Simulation summary

- monoclinic HfO2 with a fluorinated (001) face carrying bridging fluorine at an areal density of 7.6 nm⁻², O atom (in C2H5O; bonded to C, and to Hf of the surface) of reacted Si(OEt)4 (split into C6H15O3Si (on Hf and O) and C2H5O (on Hf)), at a coverage of 0.95/nm²: r2SCAN+rVV10 (remark: one of several forms of this termination; the surface is metastable, as it has a lower form; other products may be lower) length of the O–C bond 1.41 Å, adsorbate–surface O–Hf bond length 1.93 Å, height above the topmost non-hydrogen atom of the adsorbate-free surface 0.9 Å